LAK on r2SCAN geometries run on a-InGaZnO4 model prepared by cooling at 3 K/ps, In atom (bonded to 6 O at 2.11 to 2.51 Å), non-defective cell, melt-quench realization 5 (remark: such values missed their lab check, which had only other elements; a learned potential made the glass) finished: ¹¹⁵In quadrupole coupling C_Q (eQV_zz/h) = 263 MHz